Simulation summary

## OH-terminated α-cristobalite SiO₂(101) with 4.9 single Si-OH groups per nm², those unreacted O-H bonds that were held in place (3 per cell) around the step O-SiMe3* + SiCl4 → O-SiCl3* + SiMe3Cl (earlier: SiMe3(NMe2) binds at O-H and loses NMe2 as HNMe2), cell covering 1.6 square nanometres
finite-field PBEsol results
remark: not checked against measurements; each bond is taken as a local mode
total stretching-mode intensity IIR before the reaction step (surface-normal field): 24 km/mol